C replacing O in the TiN(001) / a-HfO$_{2}$ / TiN(001) stack, 2.3 Å from the electrode's outer plane at interface 1, at a site bonded to 2 Hf + 1 Ti, 8.6×10¹³ per cm²
functional: GGA-PBEsol
remark: one site in one model; includes another atom's leaving its site; includes a wider rearrangement of the stack; another form of the defect shifts it differently; only its sign was checked against measurements
change in the barrier to electrons at the gate electrode (positive when the effective work function goes up): 0.40 eV